Computed values

[LAK on r2SCAN geometries] reduced-density amorphous InGaZnO4 (ρ = 4.75 g cm⁻³), O atom (bonded to 1 Ga and 2 Zn; 3.80 Å from the defect) at an O vacancy holding two H (charge +2; as one H on metal and a hydroxyl; the missing O was bonded to 2 In and 1 Ga; nearest metals Ga at 1.7 Å, In at 2.0 Å, In at 2.4 Å, Ga at 3.3 Å and Zn at 3.8 Å) (remark: such values missed their lab check; a learned potential made the glass; the sign means little, as η is near 1): quadrupole coupling C_Q of ¹⁷O = -3.68 MHz
[HSE06 (partly with r2SCAN force constants) + T-matrix and Boltzmann transport] wurtzite AlN in P63mc, interstitial Si, charge +2, no free-carrier scattering, 1e20 defects/cm³, averaged over directions (remark: the same calculation in r2SCAN missed its lab check on dopants that give free carriers; the defect's scattering is probably a little low; rough, as a distortion around the defect is nearly unstable): lattice thermal conductivity at 200 K = 149 W/(m K), lattice thermal conductivity at 400 K = 93.0 W/(m K), lattice thermal conductivity at 600 K = 69.4 W/(m K)
[harmonic transition-state theory on r2SCAN+rVV10//rev-vdW-DF2] the reaction CH3OH* + Cl* → CH3O* + HCl* on Rh(111) precovered with 6.0 Cl per nm², 1.01 nm² cell (remark: the same calculation in rev-vdW-DF2 missed its lab check on clean surfaces' barriers; the slab's lower magnetic state isn't used): log10 of the forward rate constant in s⁻¹ (200 °C, per site at unit coverages) = -5.0, log10 of the forward rate constant in s⁻¹ (300 °C, per site at unit coverages) = -1.8, log10 of the forward rate constant in s⁻¹ (400 °C, per site at unit coverages) = 0.5, log10 of the backward rate constant in s⁻¹ (300 °C, per site at unit coverages) = 7.5
[PBEsol ΔSCF on r2SCAN geometries] zinc-blende SiGe in No. 216, F_i–O_i pair, an ordered alloy, charge -1, atom: O with 1 Si at 1.63 Å and 1 Ge at 1.82 Å, part of the defect (remark: such values missed their lab check; one k-point can split like atoms by about 0.3 eV): core-level O 1s binding-energy shift (relative to interstitial O at charge 0) = -0.39 eV
[optB88-vdW//rev-vdW-DF2] reaction Ru(tmm)(CO)2* → Ru(tmm)(CO)* + CO* on Al-terminated RuAl(100), tmm: trimethylenemethane (remark: this method puts whole depositions too far uphill; a bond is so stretched that an adsorbate may be little more than its pieces): reaction energy (each species adsorbed separately) = 1.14 eV
[rev-vdW-DF2] CH3CH(CH3)NC(CH3)O on Cu(111) (remark: this method missed its lab check): formation energy (against CH4(g), H2O(g), NH3(g) and H2(g)) = 3.75 eV
[LAK on r2SCAN geometries] non-crystalline Ga-Zn oxide of metal composition Ga:Zn = 1:5, H atom (neighbours Zn at 1.72 Å (which has 3 O); nearest O at 2.41 and 2.43 Å) with the most spin in its sphere at an O vacancy holding two H (charge +1; as two H on metals; the missing O was bonded to 2 Ga and 1 Zn; nearest metals Ga at 1.7 Å, Zn at 1.8 Å, Ga at 2.9 Å, Zn at 3.5 Å and Zn at 3.5 Å) (remark: a learned potential made the glass; this form is never the stable one in HSE06): net s spin on the atom (in its PAW sphere) = 0.213 electrons
[ωB97M-V with measured sublimation enthalpies and rev-vdW-DF2's formation energy of the solid] the reaction TaI5(g) + 13/4 SiH3CH3(g) → TaSi2(s) + 5/4 SiI4(g) + 13/4 H2(g) + 13/4 CH4(g) (remark: this method missed its lab check): reaction enthalpy at 298 K = -3.10 eV
[HSE06 on r2SCAN+rVV10 geometries] free-standing (001) slab of tetragonal (P42/nmc) HfO2 with 6 cation layers, indexed with a = 3.6 Å, b = 3.6 Å, c = 5.2 Å, coverage of 2 HF per 25 Å² on each surface (remark: this method missed its lab check; it may have no barrier to the lower form; sensitive to the arrangement of H; only metastable; the k-mesh can miss a band edge): ionisation energy (from the bulk band edge, mean of both faces) = 8.68 eV
[HSE06 on r2SCAN+rVV10 geometries] Zn-doped rocksalt GaN with 12.5% cation substitution and charge-compensating vacancies on 4.17% of the nitrogen sites, zero external stress, random alloy modelled by one Ga42Zn6N46 SQS (remark: the same calculation in r2SCAN+rVV10 missed its lab check): energy relative to the wurtzite phase = 812.5 meV per formula unit
[LAK] tetragonal palladium(II) oxide, at the r2SCAN equilibrium geometry (remark: it has a gap, or nearly one, in some functional, so may be no metal): ballistic conductance per area (across the (001) plane) = 0.0661 ×10¹⁵ S/m², ballistic conductance per area (across the (100) plane) = 0.0834 ×10¹⁵ S/m², ballistic conductance per area (across the (110) plane) = 0.0859 ×10¹⁵ S/m², ballistic conductance per area (across the (101) plane) = 0.0812 ×10¹⁵ S/m², ballistic conductance per area (across the (111) plane) = 0.0845 ×10¹⁵ S/m²
[HSE06 on r2SCAN geometries] non-crystalline In-Ga oxide of metal composition In:Ga = 1:5, Ga atom (bonded to 4 O at 1.81 to 1.88 Å) (the higher in coupling of 2 such), melt-quench model no. 2, without defects (remark: such values missed their lab check; a learned potential made the glass): quadrupole coupling C_Q of ⁷¹Ga = -13.6 MHz
[PBEsol] Gd-doped antipolar orthorhombic Pbca Hf0.5Zr0.5O2 with 6.25% Gd on the cation sites and 1.56% charge-compensating O vacancies on the O sites, film constrained in plane to the (001) net of the polar phase, biaxially strained by -2%, own lowest-energy orientation, alloy modeled by one Hf15Zr15Gd2O63 SQS (remark: not checked against measurements): energy relative to the polar Pca21 film = -38.5 meV per formula unit
[r2SCAN+rVV10] ordinary Hf–O bond in the vicinity of the interface of amorphous HfO2 on amorphous In2O3, 1.5 Å into the amorphous HfO2 from interface 2, total charge 0, reaction: among the atoms of Hf-O + H2, a step that breaks In-O, In-O, In-O, In-O, In-O, O-Hf and H-H and forms In-O, In-O, In-O, In-O, In-O, In-O, In-O, O-H and O-H (remark: one path at one site in one model; a more direct path may be much lower; an end point may not be fully relaxed; may include a change elsewhere in the stack; more than one step, with one saddle converged; not checked against measurements): forward barrier = 0.95 eV
[r2SCAN+rVV10 with HSE06 band edges] galena (PbS) in Fm-3m, Sn on Pb's site, with the pure elements as reservoirs (remark: not checked against measurements): formation energy with Fermi level in mid gap = 0.52 eV, most stable charge with Fermi level in mid gap = 0.00 e
[rev-vdW-DF2//r2SCAN+rVV10] amorphous SiO2 surface with an OH density of 4.1 nm⁻², reaction [C2H3O2]* + Ru(cymene)(chd) → [C2H3O2]Ru(cymene)* + chd (Ru(cymene)(chd) = (1,3-cyclohexadiene)(p-cymene)ruthenium) at a full inhibitor layer of acetic acid (bound by AcOH + OH* → C2H3O2* + H2O; 3.4 per nm²), simulation cell cross-section 1.45 nm² (remark: not checked against measurements; from a constrained structure, not a true saddle; one patch of a glass that a learned potential made; the products lie above the transition state; the slab has a lower form): transition-state energy (relative to the separated reactants) = 2.22 eV